DFT results

[transition-state theory on RPBE with PBEsol's prefactor] a single Ru adatom at a B step (with a triangular microfacet), with Mn in every third site of its edge, of Ru(0001) (remark: the same calculation in r2SCAN+rVV10 missed its lab check on barriers; functionals disagree on its spin; the added element's arrangement is assumed; the prefactor is assumed, and may be tenfold off): step-edge exchange rate per path for adatom descent at 25 °C = 1.3e+08 s⁻¹, step-edge exchange rate per path for adatom descent at 100 °C = 1e+09 s⁻¹, step-edge exchange rate per path for adatom descent at 250 °C = 1.1e+10 s⁻¹, step-edge exchange rate per path for adatom descent at 400 °C = 3.9e+10 s⁻¹
[r²SCAN] an O vacancy holding one H in amorphous In-Ga oxide (In:Ga = 1:1), charge -1, with H bonded to Ga at 1.58 Å, In at 2.02 Å, and 2.51 Å from the nearest O (remark: a learned potential made the glass; this method's wavenumbers just missed their lab check): highest H vibrational frequency in the harmonic approximation = 1809 1/cm, Bader net charge on hydrogen = -0.49 e
[ωB97M-V/SMD//B3LYP-D4 with no outer waters] aqueous conversion of [Mn(C2H7NO)(H2O)4]²⁺ (octahedral, sextet, ligand bound by 1 alcohol OH and 1 amine N, protonated at coordinated alcohol O) to [Mn(C2H7NO)(H2O)5]²⁺ (octahedral, sextet, ligand bound by 1 amine N, protonated at alcohol O), balanced by liquid water; ligand, in any protonation state: ethanolamine (remark: not checked against measurements): change in standard Gibbs free energy at 25 °C = 16.6 kJ/mol
[LAK on r²SCAN geometries] amorphous In-Ga oxide (In:Ga = 3:1), In atom (bonded to 5 O at 2.02 to 2.35 Å), defect-free, quenched sample 1 (remark: such values missed their lab check, which had only other elements; a learned potential made the glass): ¹¹⁵In NQCC (C_Q) = -200 MHz
[transition-state theory on optB88-vdW//r²SCAN+rVV10] hydroxylated m-ZrO2(-111) with 4.5 bridging OH/nm², reaction OH* + AcOH → OAc* + H2O (AcOH = acetic acid), lateral cell area 1.33 nm², under 10 Pa of gas (remark: not checked against measurements; an upper limit; the product isn't quite the equation's): Arrhenius activation energy for product desorption into the gas phase at 250 °C = 0.41 eV, log10 of the desorption rate constant of the gaseous product in s⁻¹ at 250 °C = 12.6
[r²SCAN+rVV10 with HSE06 band edges] h-BN (P6_3/mmc), interstitial Mg (remark: a lower state may be missing; the carriers may be the host's own; an unsure finite-size correction; such peaks were too low in GaN): peak emission energy Eem for hole capture at charge +1 (if radiative) = 2.43 eV
[ωB97M-V with measured sublimation enthalpies and rev-vdW-DF2's formation energy of the solid] reaction Ru(Me-amd)2(CO)2(g) + 3 [AlH(CH3)2]2(g) → RuAl6(s) + 2 CH3CHNCH3(g) + CH2NH(g) + HCN(g) + 2 CO(g) + 3 H2(g) + 12 CH3(g), Me-amd: N,N'-dimethylacetamidinate (remark: this method missed its lab check): ΔH_298K for the reaction = 24.05 eV
[r²SCAN] beta-Ga2O3, vacancy-mediated N diffusion on the O sublattice, path: the lowest for long-range travel along one line, charge -1 (remark: not checked against measurements): migration energy ΔEm = 3.92 eV
[HSE06 on r²SCAN+rVV10 geometries] an SnS-type monolayer of SnS, at -2% strain along the armchair axis with the other axis held, uniform polarization reversal at fixed lattice (remark: not checked against measurements; not at this method's own saddle): polarization switching barrier = 60.55 meV per 4-atom cell
[r²SCAN+rVV10] clean Si(001) 2×1, reaction SbH3(g) → SbH2* + H* (dissociative adsorption) at neighbouring atoms of two dimers in one row (bare Si and bare Si), surface cell area 2.36 nm² (remark: not checked against measurements; a state with two lone dangling bonds may have a lower, spin-polarized form): E_rxn (product vs. separated reactants) = -2.53 eV
[a collision-limit estimate on ωB97M(2)//PBE0-D3(BJ)] the gas-phase reaction La(Me-amd)3 → La(Me-amd)2 + Me-amd, Me-amd: N,N'-dimethylacetamidinato (remark: not checked against measurements): common logarithm of an upper bound on the high-pressure-limit rate constant in s⁻¹ at 200 °C = -30.9, common logarithm of an upper bound on the high-pressure-limit rate constant in s⁻¹ at 300 °C = -22.2, common logarithm of an upper bound on the high-pressure-limit rate constant in s⁻¹ at 400 °C = -16.1
[r²SCAN] amorphous InGaZnO_x (In/Ga/Zn molar ratio 1/1/4), O atom (bonded to 3 Zn; 3.73 Å from the defect) at an O vacancy holding one H (charge -1; as H on metal; the missing O was bonded to 4 Zn; nearest metals Zn at 1.1 Å, Zn at 1.6 Å, Zn at 2.2 Å, Zn at 3.2 Å and Zn at 3.3 Å) (remark: such values missed their lab check; a learned potential made the glass; metals trap two of the electrons, and in HSE06 such forms are almost never as stable as charge +1; includes a lasting rearrangement of the glass): ¹⁷O quadrupolar coupling constant C_Q = 4.19 MHz, quadrupolar asymmetry parameter ηQ = 0.34